Computed values

When neutral interstitial O in Ba2CaAu3Sn4 (P-4m2) (30 atoms per supercell, pure elements as reference) is calculated with DFT-r2SCAN, the defect formation enthalpy ΔHf is -3.2 eV. When Au8Sn (I4/mmm) is calculated with OFR2 (remark: doubtful: it includes the strain energy of another functional's geometry), the formation energy from the elements is 0.0 eV/atom. We ran DFT-r2SCAN on a Nb dopant on a Re site in a sheet of ZrReS4 (site fraction 1/6) and found that its near-Fermi-level density of states (DOS, window half-width ≈ 0.4 eV) is 0.346 states/eV per atom. When a nanosheet of CoSeBr (Pmmn) (thickness 1 layer) is calculated with r2SCAN+rVV10 (remark: doubtful), the spin polarization around the Fermi energy is 33.85 %. We ran DFT-r2SCAN on the (100) facet of AgGaTe2 (silver gallium telluride) (P21/c) (7.6 Å thick layer) and found that its IP is 5.3 eV. When neutral interstitial In in Hf4InTe8 (R-3m) (simulation box of 26 atoms) is calculated with MS1, the near-Fermi-level density of states (DOS, window half-width ≈ 0.4 eV) is 0.393 states/eV per atom. When the (110) facet of Ti2CO (I41/amd) (7.5 Å thick layer) is calculated with DFT-HSE06, the calculated band gap Eg is 0.0 eV. We ran r2SCAN+D3(BJ)+SOC on InSiTe3 (C2/m) and found that its calculated band gap Eg is 0.7 eV. When Ag7CuAu (Cm) is calculated with MS0, the calculated band gap Eg is 0.0 eV. We ran r2SCAN+rVV10 on a S dopant on an I site in SrFeO6I (P312) (site fraction 1/6) (remark: not the ground state) and found that its net spin magnetic moment per cell is 29 Bohr magnetons and its highest spin moment of any atom is 4.041 Bohr magnetons. When a Sb dopant on a Si site in chalcopyrite magnesium silicon phosphide (site fraction 1/16) is calculated with DFT-PBEsol, the calculated largest energy gap near the Fermi level is 1.147 eV and the calculated HOMO-LUMO energy gap ΔEHL is 0.000 eV. As measured, undoped MgSiP2 (chalcopyrite, I-42d) has a band gap of 2.03 eV. When Li2O (lithium oxide) (P42/mnm) is calculated with sX-LDA, the calculated min. direct gap is 4.885 eV. When a nanosheet of SiAsS (P-1) (2L) is calculated with rev-vdW-DF2, the IP is 5.6 eV. We ran r2SCAN+SOC on the (001) surface of SrMg2Rh (Cmcm) (4.0 Å film) and found that its electron work function is 3.4 eV. We ran r2SCAN+D3(BJ) on the (101) surface of NaTlO2 (I41/amd) (8.5 Å film) and found that its EA is 3.5 eV. We ran HSEsol on a nanosheet of Hf3S4Se2 (P31m) (thickness 1 layer) and found that its calculated band gap Eg is 1.6 eV. When Co2Ni6SiGe3 (Pm) is calculated with DFT (LDA), the near-Fermi-level density of states (DOS, window half-width ≈ 0.4 eV) is 0.621 states/eV per atom. When a film, in (100) orientation, of HfWTi2O8 (thickness ≈ 10 Å, indexed as {100} in the underlying tetragonal cell) is calculated with DFT-HSE06, the net spin moment is 0.2 μ_B/atom. When IrCoAl2 (P4/mmm) is calculated with DFT-HSE06, the net spin moment is 0.1 μ_B/atom. When LaYAgAl (F-43m) is calculated with r2SCAN+rVV10, the near-Fermi-level density of states (DOS, window half-width ≈ 0.2 eV) is 0.836 states/eV per atom and the ⟨vF⟩ is 2.371 10⁵ m/s. We ran DFT-PBEsol on GaSn15Si12Ge20 (P1) and found that its near-Fermi-level density of states (DOS, window half-width ≈ 0.4 eV) is 0.117 states/eV per atom. When Sr3Pt4Zn4 (I-42m) is calculated with r2SCAN+SOC, the near-Fermi-level density of states (DOS, window half-width ≈ 0.4 eV) is 0.342 states/eV per atom. We ran DFT-PBEsol on GaO (gallium monoxide) (Immm) and found that its Hill-averaged shear modulus GH is 51.83 GPa, its aggregate Young's modulus Y (VRH) is 133.4 GPa, its ν_VRH is 0.287, its isotropic aggregate VP is 5.727 km/s, its speed of sound (shear waves, polycrystal) is 3.129 km/s and its Debye temperature derived from elastic moduli is 436.9 K. We ran DFT-r2SCAN on SnSi3O8 (P-4m2) and found that its ρ is 2.365 g/cm³, its mean nearest-neighbour distance is 1.629 angstrom, its lattice constant a is 5.414 angstrom, its unit-cell parameter c is 7.928 angstrom, its mean interatomic distance between silicon and its 4 nearest neighbouring atoms is 1.610 angstrom and its mean interatomic distance between tin and its 4 nearest neighbouring atoms is 1.892 angstrom.